First-principles data

Compound  Space group  System  Functional  Remark  Result
Cr3CoSb4  P63/mmc  -  DFT (PBE)  -  net magnetic moment 0.05 μB per atom
Os2ZrAl  Fm-3m  -  DFT (PBE)  -  calculated band gap 0.00 eV
LaCuP  P-6m2  -  DFT-LDA  -  formation energy -1.03 eV per atom
Na4CoO4  Cmcm  -  r2SCAN meta-GGA  -  volume 13.7 Å³ per atom
Hf9Ni11  I4/m  -  r2SCAN meta-GGA  -  density 12.17 g/cm³; energy above competing phases 76 meV/atom; cohesive energy 5.85 eV/atom; states at Fermi level 0.50 per eV per atom
Ac2CoVO6  C2/m  species: H2O O2  r2SCAN meta-GGA  -  energy given off on taking up H2O 1.40 eV per molecule; mass that the first step takes up as H2O 1.4 %; energy given off on taking up O2 4.90 eV per molecule; mass that the first step takes up as O2 2.4 %
C6O2Cl4  P21/c  -  r2SCAN+D4  -  net magnetic moment 0.00 μB per atom
Cs4FeCr2F12  C2/m  -  r2SCAN+U  the magnetic order is undecided  largest atomic moment 3.54 μB; magnetisation 0.37 T; lead of parallel spins over the best other order 0.0 meV per magnetic atom